DFT results

According to DFT-r2SCAN, In₄S₃ [P2/m, no. 10] has a magnetic moment of 0.00 μB/atom.